Simulation summary

r²SCAN+rVV10 + transition-state theory with a kT/h prefactor predicts that Si dangling bond back-bonded to two Si and one O near the HfSiO4/Si(001) interface (0.6 Å into the Si from interface 2, the lower (001) face of Si against HfSiO4, total charge 0, reaction: Si• + H2 → Si-H + H) (remark: one path at one site in one model; the released atom ends up bonded, not free; the same calculation in HSE06 missed its lab check) has a log10 of the zero-point-corrected forward rate per second (at 125 °C) of 5.0, a log10 of the zero-point-corrected forward rate per second (at 400 °C) of 8.5, a log10 of the zero-point-corrected reverse rate per second (at 125 °C) of 1.2 and a log10 of the zero-point-corrected reverse rate per second (at 400 °C) of 6.2.
r²SCAN+rVV10 + transition-state theory with a kT/h prefactor predicts that an N dangling bond (backed by two Ga and one Al) near the interface of Al2O3 on Al0.25Ga0.75N(0001) (1.1 Å into the Al0.25Ga0.75N from interface 2, the N face, (000-1), of Al0.25Ga0.75N against Al2O3, total charge 0, reaction: N-H + H′2 → N-H′ + HH′) (remark: one path at one site in one model; not checked against measurements) has a log10 of the zero-point-corrected forward rate per second (at 125 °C) of -18.1, a log10 of the zero-point-corrected forward rate per second (at 400 °C) of -5.2, a log10 of the zero-point-corrected reverse rate per second (at 125 °C) of -18.1 and a log10 of the zero-point-corrected reverse rate per second (at 400 °C) of -5.2.
HISS + transition-state theory with a kT/h prefactor predicts that an O vacancy near the interface of a-HfO2 on ML WSe2 (2.0 Å into the amorphous HfO2 from interface 1, total charge +2, reaction: H in the O vacancy + H on a nearby anion → the vacancy + H2) (remark: one path at one site in one model; an end point may not be fully relaxed; the reactants have a lower arrangement; not checked against measurements) has a log10 of the zero-point-corrected forward rate per second (at 125 °C) of -0.1 and a log10 of the zero-point-corrected forward rate per second (at 400 °C) of 5.5.
RPBE + transition-state theory with a kT/h prefactor predicts that dangling bond on a silicon atom with two Si and one O nearest neighbors, in the vicinity of the interface of the Si(001)/SiO2/Hf0.5Zr0.5O2 stack (0.6 Å into the Si from interface 1, the upper (001) face of Si against SiO2, total charge 0, reaction: Si• + H2 → Si-H + H) (remark: one path at one site in one model; the released atom ends up bonded, not free; the same calculation in HSE06 missed its lab check) has a log10 of the zero-point-corrected forward rate per second (at 125 °C) of 4.3, a log10 of the zero-point-corrected forward rate per second (at 400 °C) of 8.0, a log10 of the zero-point-corrected reverse rate per second (at 125 °C) of 7.6 and a log10 of the zero-point-corrected reverse rate per second (at 400 °C) of 10.0.
HISS + transition-state theory with a kT/h prefactor gives a non-defective Al–O bond near the a-Al2O3/In2O3(001) (bixbyite) interface (0.4 Å into the amorphous Al2O3 from interface 1, total charge 0, reaction: Al-O + H2 → Al-H + H-O) (remark: one path at one site in one model; the bonds that change differ from those named; not checked against measurements) a log10 of the zero-point-corrected forward rate per second (at 125 °C) of -4.1 and a log10 of the zero-point-corrected forward rate per second (at 400 °C) of 3.1.
HISS + transition-state theory with a kT/h prefactor predicts that oxygen vacancy near the interface of silicon (001) with Si4O5N2 (4.7 Å into the amorphous Si4O5N2 from interface 1, total charge 0, reaction: among the atoms of Si-Si + H2, a step that breaks H-H and forms Si-H and Si-H) (remark: one path at one site in one model; a more direct path may be much lower; may include a change elsewhere in the stack; not checked against measurements) has a log10 of the zero-point-corrected forward rate per second (at 125 °C) of -2.0, a log10 of the zero-point-corrected forward rate per second (at 400 °C) of 4.3, a log10 of the zero-point-corrected reverse rate per second (at 125 °C) of -39.2 and a log10 of the zero-point-corrected reverse rate per second (at 400 °C) of -17.7.
HSE06 + transition-state theory with a kT/h prefactor gives near-interfacial V_O in an amorphous HfO2/In3GaZn2O8 bilayer, both layers amorphous (0.5 Å into the amorphous In3GaZn2O8 from interface 1, total charge +1, reaction: H in the O vacancy → the vacancy + H on a nearby anion) (remark: one path at one site in one model; not checked against measurements) a log10 of the zero-point-corrected forward rate per second (at 125 °C) of -4.1 and a log10 of the zero-point-corrected forward rate per second (at 400 °C) of 3.1.
r²SCAN+rVV10 + transition-state theory with a kT/h prefactor predicts that a Si dangling bond (backed by three C) near the interface of SiO2 on the polar faces of 4H-SiC (0.8 Å into the 4H-SiC from interface 1, the Si face, (0001), of 4H-SiC against SiO2, total charge 0, reaction: Si• + HF → Si-F + H) (remark: one path at one site in one model; the released atom ends up bonded, not free; more than one step, with one saddle converged; not checked against measurements) has a log10 of the zero-point-corrected forward rate per second (at 125 °C) of 1.1, a log10 of the zero-point-corrected forward rate per second (at 400 °C) of 6.2, a log10 of the zero-point-corrected reverse rate per second (at 125 °C) of -22.2 and a log10 of the zero-point-corrected reverse rate per second (at 400 °C) of -7.6.
HSE06 + transition-state theory with a kT/h prefactor predicts that Ge dangling bond back-bonded to two Ge and one O near the GeO2/Ge(001) interface (0.9 Å into the Ge from interface 1, total charge 0, reaction: Ge-H → bare Ge + H in a nearby bond) (remark: one path at one site in one model; not checked against measurements) has a log10 of the zero-point-corrected forward rate per second (at 125 °C) of -11.3, a log10 of the zero-point-corrected forward rate per second (at 400 °C) of -1.2, a log10 of the zero-point-corrected reverse rate per second (at 125 °C) of 5.2 and a log10 of the zero-point-corrected reverse rate per second (at 400 °C) of 8.6.
HISS + transition-state theory with a kT/h prefactor predicts that a regular Hf-O bond near the interface of monoclinic HfO2(001) on amorphous SiO2 (0.3 Å into the monoclinic HfO2 from interface 1, total charge 0, reaction: Hf-O + HF → Hf-F + H-O) (remark: one path at one site in one model; the bonds that change differ from those named; not checked against measurements) has a log10 of the zero-point-corrected forward rate per second (at 125 °C) of 10.2, a log10 of the zero-point-corrected forward rate per second (at 400 °C) of 11.5, a log10 of the zero-point-corrected reverse rate per second (at 125 °C) of 8.6 and a log10 of the zero-point-corrected reverse rate per second (at 400 °C) of 10.6.
HSE06 + transition-state theory with a kT/h prefactor gives near-interfacial V_O in an amorphous HfO2/InGaZn4O7 bilayer, both layers amorphous (2.0 Å into the amorphous InGaZn4O7 from interface 2, total charge +2, reaction: H in the O vacancy + H on a nearby anion → the vacancy + H2) (remark: one path at one site in one model; the H2 is bound to the site; not checked against measurements) a log10 of the zero-point-corrected forward rate per second (at 125 °C) of -8.1, a log10 of the zero-point-corrected forward rate per second (at 400 °C) of 0.7, a log10 of the zero-point-corrected reverse rate per second (at 125 °C) of 4.4 and a log10 of the zero-point-corrected reverse rate per second (at 400 °C) of 8.1.
r²SCAN+rVV10 + transition-state theory with a kT/h prefactor gives an O vacancy near the interface of a-SiO2 on ML MoS2 (2.5 Å into the amorphous SiO2 from interface 1, total charge 0, reaction: Si-Si + HF → Si-F + H-Si) (remark: one path at one site in one model; not checked against measurements) a log10 of the zero-point-corrected forward rate per second (at 125 °C) of 2.7, a log10 of the zero-point-corrected forward rate per second (at 400 °C) of 7.1, a log10 of the zero-point-corrected reverse rate per second (at 125 °C) of -32.9 and a log10 of the zero-point-corrected reverse rate per second (at 400 °C) of -14.0.
r²SCAN + transition-state theory with a kT/h prefactor predicts that a regular Si-O bond near the interface of SiO2 on the polar faces of GaN (1.3 Å into the amorphous SiO2 from interface 1, the Ga face, (0001), of GaN against SiO2, total charge 0, reaction: among the atoms of Si-O + H2, a step that breaks Ga-O and H-H and forms Ga-H and O-H) (remark: one path at one site in one model; a more direct path may be much lower; not checked against measurements) has a log10 of the zero-point-corrected forward rate per second (at 125 °C) of -21.1, a log10 of the zero-point-corrected forward rate per second (at 400 °C) of -7.0, a log10 of the zero-point-corrected reverse rate per second (at 125 °C) of -16.4 and a log10 of the zero-point-corrected reverse rate per second (at 400 °C) of -4.2.
r²SCAN+rVV10 + transition-state theory with a kT/h prefactor predicts that a Si dangling bond (backed by two Si and one Ge, a model of the Pb1 centre) near the interface of SiO2/Si0.75Ge0.25(001) interface with the Si0.75Ge0.25 strained to Si (1.0 Å into the Si0.75Ge0.25 from interface 1, total charge 0, reaction: Si-H + H′2 → Si-H′ + HH′) (remark: one path at one site in one model; the same calculation in HSE06 missed its lab check) has a log10 of the zero-point-corrected forward rate per second (at 125 °C) of -18.7, a log10 of the zero-point-corrected forward rate per second (at 400 °C) of -5.6, a log10 of the zero-point-corrected reverse rate per second (at 125 °C) of -21.0 and a log10 of the zero-point-corrected reverse rate per second (at 400 °C) of -6.9.
HSE06 + transition-state theory with a kT/h prefactor predicts that an O vacancy near the interface of amorphous SiO2 on β-Ga2O3(-201) (1.0 Å into the β-Ga2O3 from interface 1, total charge 0, reaction: the O vacancy + H2 → 2 H on its cations) (remark: one path at one site in one model; not checked against measurements) has a log10 of the zero-point-corrected forward rate per second (at 125 °C) of -10.3, a log10 of the zero-point-corrected forward rate per second (at 400 °C) of -0.6, a log10 of the zero-point-corrected reverse rate per second (at 125 °C) of -12.2 and a log10 of the zero-point-corrected reverse rate per second (at 400 °C) of -1.7.
HISS + transition-state theory with a kT/h prefactor predicts that a dangling bond on an N atom bonded to two Si and one Ga, near Si3N4/polar-GaN interfaces (1.1 Å into the amorphous Si3N4 from interface 1, the Ga face, (0001), of GaN against Si3N4, total charge 0, reaction: N• + H2 → N-H + H) (remark: one path at one site in one model; the released atom ends up bonded, not free; an end point may not be fully relaxed; more than one step, with one saddle converged; not checked against measurements) has a log10 of the zero-point-corrected forward rate per second (at 125 °C) of 10.8 and a log10 of the zero-point-corrected forward rate per second (at 400 °C) of 11.9.